Computed values

r²SCAN predicts that tetragonal Zn$_{3}$Pd$_{4}$La$_{2}$Ge (P$\bar{4}$m2) has an absolute value of the nuclear quadrupole coupling constant of germanium of 10.2 MHz and a highest-frequency Ge NQR line of 1.70 MHz.
r²SCAN+U gives ZnCrP2O7 (P-1) an absolute value of the nuclear quadrupole coupling constant of chromium of 8.33 MHz and a highest-frequency Cr NQR line of 4.55 MHz.
r²SCAN+U+rVV10 gives orthorhombic CrAlO$_{2}$Cl$_{2}$ (Pmm2) an absolute value of the nuclear quadrupole coupling constant of chromium of 14.1 MHz and a highest-frequency Cr NQR line of 7.10 MHz.
r²SCAN+rVV10 gives triclinic C$_{10}$H$_{26}$Cl$_{2}$MgN$_{6}$O$_{8}$ (P$\bar{1}$) an absolute value of the nuclear quadrupole coupling constant of chlorine of 4.09 MHz and a highest-frequency Cl NQR line of 2.29 MHz.
r²SCAN gives tetragonal Mg$_{2}$Li$_{2}$RbF$_{7}$ (I4/mmm) an absolute value of the nuclear quadrupole coupling constant of lithium of 0.027 MHz, a highest-frequency Li NQR line of 0.013 MHz, a magnesium electric field gradient (V$_{zz}$) of -0.176 ×10²¹ V/m², an EFG asymmetry (Mg) of 0.00, an absolute value of the nuclear quadrupole coupling constant of magnesium of 0.848 MHz and a highest-frequency Mg NQR line of 0.254 MHz.
r²SCAN+U gives monoclinic Mn$_{2}$HgCuO$_{6}$ (C2/m) an absolute value of the nuclear quadrupole coupling constant of manganese of 25.1 MHz and a highest-frequency Mn NQR line of 7.06 MHz.
r²SCAN predicts that SrIr2GeSi (I4mm, #107) has an absolute value of the nuclear quadrupole coupling constant of germanium of 15.4 MHz, a highest-frequency Ge NQR line of 2.57 MHz, a silicon electric field gradient (V$_{zz}$) of 2.85 ×10²¹ V/m² and an EFG asymmetry (Si) of 0.00.
r²SCAN predicts that monoclinic CoHf$_{2}$As (P2$_{1}$/m) has an absolute value of the nuclear quadrupole coupling constant of arsenic of 9.94 MHz and a highest-frequency As NQR line of 5.09 MHz.